compound, space group, method, spectral position of the reflectivity minimum [nm], reflectance R(λ_dip) [%]
orthorhombic Nb2Ge, Pnma, r2SCAN meta-GGA, 410, 49
rhombohedral AgInSn2, R3m, r2SCAN meta-GGA, 490, 68